TASK on r2SCAN geometries run on rutile GeO2 (P42/mnm) with Sb at 4.17% of the Ge positions and a dopant density of 1.5 × 10²¹ /cm³, non-SOC calculation, ordered array of neutral impurities, host at its undoped r2SCAN lattice constants (remark: not checked against measurements) finished: electron–dopant scattering potential (rms matrix element × cell volume) for states 0.73 Å⁻¹ apart and 1.54 eV from the band edge = 120 eV Å³